Calculated properties

an O vacancy with added 2 H near the interface of amorphous ZrO2 on amorphous SiO2, 1.2 Å into the amorphous ZrO2 from interface 1 by HISS (remark: one site in one model; shallow levels aren't counted; the passivant doesn't stay bonded at the defect; the defect moves or rebonds away from this site; a nearby site is lower; a lower state of another sort isn't counted) → equilibrium trap charge state with EF at Ev of a-ZrO₂ 4 e, defect charge state with the Fermi level at the conduction band edge of amorphous ZrO₂ 0.00 e